{"formula": "Rh6FeTa", "sg": "P4/mmm, No. 123", "xc": "r²SCAN", "calculated band gap with spin-orbit coupling [eV]": 0.00}
{"formula": "AuLaGe", "sg": "P63mc, No. 186", "xc": "HSE06", "calculated band gap with spin-orbit coupling [eV]": 0.00}
{"formula": "Sn2AuBaAs", "sg": "Cmcm, No. 63", "xc": "HSE06", "calculated band gap with spin-orbit coupling [eV]": 0.00}
{"formula": "YU3P4", "sg": "Cmmm", "xc": "r²SCAN", "calculated band gap with spin-orbit coupling [eV]": 0.00}